First-principles data

formula  symmetry  functional  volume [Å³ per atom]
Na2Ir(OH)6  P-1, triclinic  r2SCAN+rVV10  9